DFT results

HSE06 on r²SCAN geometries gives a Zn atom (bonded to 4 O; 2.41 Å from the defect) at interstitial H (charge +1; as a hydroxyl; nearest metals Zn at 2.4 Å, In at 2.5 Å, Zn at 2.8 Å, Zn at 2.9 Å and Ga at 3.2 Å) in low-density a-InGaZnO4 (ρ = 4.75 g/cm³) (remark: such values missed their lab check; a learned potential made the glass; includes a lasting rearrangement of the glass) a quadrupole coupling C_Q of ⁶⁷Zn of -31.1 MHz.
LAK on r²SCAN geometries gives a Zn atom (bonded to 4 O at 1.92 to 2.02 Å) in amorphous InGaZnO_x (In/Ga/Zn molar ratio 1/3/6) (defect-free, quenched sample 2) (remark: such values missed their lab check; a learned potential made the glass; the sign means little, as η is near 1) a quadrupole coupling C_Q of ⁶⁷Zn of -17.0 MHz.
r2SCAN meta-GGA gives a Zn atom (bonded to 4 O; 3.13 Å from the defect) at an O vacancy (charge +2; the missing O was bonded to 1 In, 1 Ga and 2 Zn; nearest metals Zn at 1.7 Å, In at 2.3 Å, Ga at 2.5 Å, Zn at 3.1 Å and Zn at 3.3 Å) in amorphous InGaZnO_x (In/Ga/Zn molar ratio 1/1/2) (remark: such values missed their lab check; a learned potential made the glass; includes a lasting rearrangement of the glass) a quadrupole coupling C_Q of ⁶⁷Zn of -10.3 MHz and a field-gradient asymmetry η of 0.54.
HSE06 on r²SCAN geometries predicts that a Zn atom (bonded to 4 O; 2.36 Å from the defect) at interstitial H (charge -1; as a hydroxyl; nearest metals In at 2.3 Å, Zn at 2.4 Å, Zn at 2.6 Å, In at 2.7 Å and Zn at 2.7 Å) in a-InZnO (In:Zn = 1:3) (remark: such values missed their lab check; a learned potential made the glass; it may ionize in a larger cell; metals trap two of the electrons, and in HSE06 such forms are almost never as stable as charge +1) has a quadrupole coupling C_Q of ⁶⁷Zn of 18.1 MHz.